Simulation summary

Within r2SCAN+rVV10, a C atom (bonded to O and 2 C; one of 3 alike) of intact adsorbed Ru(acac)3 on clean Ru(0001) surface (at a coverage of 0.63/nm²) (remark: partly dissociated, with a bond stretched by over 18%) is found to have a bond length d(C-O) of 1.29 Å, a d_min(C–C) of 1.40 Å, a length of the longest carbon–carbon bond of 1.49 Å and a height h above the top non-H atom of the adsorbate-free slab of 3.3 Å. Within r2SCAN+rVV10, a C atom (in C5MoO5; bonded to O and Mo) of reacted Mo(CO)6 (split into C5MoO5 (on Cu) and CO (on Cu)) on clean Cu(100) surface (at a coverage of 0.99/nm²) (remark: other products may be lower) is found to have a bond length d(C-O) of 1.14 Å, a bond length d(C-Mo) of 2.00 Å and a height h above the top non-H atom of the adsorbate-free slab of 4.1 Å.